First-principles data

Calculations on a slab cut parallel to the (001) plane of MoPt2 (roughly 12 Å in thickness, outermost Pt sites occupied by Ag) with GGA-PBEsol yield an electron work function of 4.7 eV.

With LDA, we obtain for V(Se)[0] (next to 3 Nb) in WNbS2Se2 (No. 156) (24-atom supercell, elemental reference states) (remark: doubtful: it includes the strain energy of another functional's geometry) a formation enthalpy of 2.4 eV.

With GGA-PBE, we obtain for ZrTiV2Si8 (C222) a calculated band-gap energy of 0.0 eV.

With GGA-PBEsol, we obtain for the (001) surface plane of CdSe (No. 225) (film thickness 8.6 Å) a DOS near EF (about ±0.2 eV) of 0.203 states/eV per atom.

With GGA-PBEsol, we obtain for Zn(i)[0] in ordered Cd0.5Zn0.5O (No. 160) (28-atom supercell, elemental reference states) a formation enthalpy of 1.0 eV.

Calculations on a neutral Cd-on-Zn antisite (site 1 of 2) in MgCd3Zn2O6 (P3m1) (36-atom cell) with r²SCAN yield an average outward displacement of the defect's nearest neighbors of 0.192 Å and a largest displacement of a host atom of 0.232 Å.

Calculations on KWO3 (No. 221) with r²SCAN yield an a-axis length of 3.923 Å, a ρ_calc of 7.450 g cm⁻³, a mean nearest-neighbour distance of 2.124 Å and an average nearest-neighbor distance around K (CN = 12) of 2.774 Å.

With GGA-PBEsol, we obtain for Al(Ge) in a sheet of GeCrTe3 (1/6 substitution) (remark: doubtful: the moment doesn't fit the electron count, so bands are partly filled on this k-mesh) a net spin magnetisation per cell of 18 Bohr magnetons and a largest local magnetic moment (spin contribution) of 2.790 Bohr magnetons.